Calculations on a Ga-on-Al substitution in ordered LiIn0.5Al0.5Se2 in I-4 (1 of 4 replaced) with DFT (PBEsol) yield an a-axis length of 5.922 Å, a unit cell dimension c of 11.19 Å, an average distance from the dopant site to its 4 nearest neighbors of 2.423 Å and a relative change in mean atomic volume of 0.148 %.

With DFT (PBEsol), we obtain for a Sb-on-Se substitution (site 3 of 4) in ordered Hf0.5Ti0.5Se2 in Pc (1 of 16 replaced) an energy of substitution of 1.70 eV.

Calculations on ordered Sn0.25Si0.25Ge0.5 in Imm2 with DFT (PBE) yield an a-axis length of 4.149 Å, a b-axis lattice constant of 13.74 Å, a unit cell dimension c of 7.227 Å, a ρ of 4.707 g/cm³, an average nearest-neighbor distance ⟨dNN⟩ of 2.498 Å and a mean bond length at the Ge site for 4-fold coordination of 2.544 Å.

With DFT-LDA, we obtain for Lu2S3(0001) in R-3c (thickness t = 9.0 Å) a VBM depth below vacuum of 7.20 eV.